{"formula": "oxidative addition reaction IrH(CO)3 + CH3CH2I → IrH(C2H5)I(CO)3 in the gas phase", "xc": "ωB97X-D3(BJ)", "entropy of reaction at 298 K and 1 bar [J/(mol K)]": -183.9, "zero-point energy correction to the reaction enthalpy [kJ mol⁻¹]": 8.5}
{"formula": "the gas-phase oxidative addition Rh(MeCp) + HBr → RhH(MeCp)Br", "xc": "ωB97X-D3(BJ)", "entropy of reaction at 298 K and 1 bar [J/(mol K)]": -153.5, "zero-point energy correction to the reaction enthalpy [kJ mol⁻¹]": 11.2}
{"formula": "bimolecular gas-phase exchange PtCl2(CO)2 + Al(C2H5)3 → Pt(C2H5)Cl(CO)2 + Al(C2H5)2Cl", "xc": "ωB97X-D3(BJ)", "entropy of reaction at 298 K and 1 bar [J/(mol K)]": 6.7, "zero-point energy correction to the reaction enthalpy [kJ mol⁻¹]": 4.8}
{"formula": "the gas-phase reaction Hf(CH3)2Cp2 + Si(OH)3(Si(OH)3) → Hf(Si(OH)3)(CH3)2Cp + Si(OH)3(cyclo[CHCHCHCHCH])", "case": "second reactant: a molecular model of an oxygen vacancy, which is an Si-Si bond; surface modeled: silica", "xc": "ωB97X-D3(BJ)", "remark": "the new group bends back onto the metal, which a surface may not allow", "entropy of reaction at 298 K and 1 bar [J/(mol K)]": 32.8, "zero-point energy correction to the reaction enthalpy [kJ mol⁻¹]": -9.1}
{"formula": "insertion channel of the gas-phase SiCl2 + CoCl2 reaction leading to Co(SiCl3)Cl", "xc": "ωB97X-D3(BJ)", "remark": "a ground state's spin is unsure", "entropy of reaction at 298 K and 1 bar [J/(mol K)]": -152.2, "zero-point energy correction to the reaction enthalpy [kJ mol⁻¹]": 5.5}
{"formula": "bimolecular gas-phase exchange RuHCl3 + AlH3 → RuH2Cl2 + AlH2Cl", "xc": "ωB97X-D3(BJ)", "remark": "a ground state's spin is unsure", "entropy of reaction at 298 K and 1 bar [J/(mol K)]": 27.0, "zero-point energy correction to the reaction enthalpy [kJ mol⁻¹]": 3.1}
{"formula": "gas-phase reaction Zr(OtBu)4 + H2O → Zr(OH)(OtBu)3 + tBuOH", "xc": "PBE0-D3(BJ)", "remark": "not checked against measurements", "reaction entropy at 298 K and 1 bar [J/(mol K)]": 32}
{"formula": "protonolysis reaction ScCl3(g) + CH3OH(g) → Sc(CH3O)Cl2(g) + HCl(g)", "xc": "ωB97X-D3(BJ)", "entropy of reaction at 298 K and 1 bar [J/(mol K)]": -2.1}